Simulation summary

At the derived from harmonic phonons (r2SCAN+U, with PBE+U's Born charges) level, trigonal MnAs2O6 (space group P-31m, trigonal) shows a volumetric specific heat at 298 K from r2SCAN+U harmonic phonons of 2.72 MJ/(m³·K).